Formula  Case  Functional  Remark  Result
cleavage of hydrogen from surface-bound AlHBr, with AlBr and H both staying adsorbed, on Al₃Ti(110) terminated by aluminum  -  rev-vdW-DF2  -  r(Al···H) of the scissile bond in the transition structure 2.47 angstrom; absolute value of the transition-state imaginary frequency, frozen slab 362 cm^-1; net adsorbate charge at the transition state from Bader analysis -0.97 e; ΔZPE‡ (forward) -0.06 eV
reaction H2* → 2 H* on Ru(0001) precovered with 1.3 PhEt per nm²  1.59 nm² cell, PhEt: ethylbenzene  rev-vdW-DF2  this method missed its lab check on clean surfaces' barriers  forward activation barrier from the adsorbed reactant 0.07 eV; reverse activation barrier from the separately adsorbed products 0.76 eV; Ea,app (from the gas-phase reactant) -0.42 eV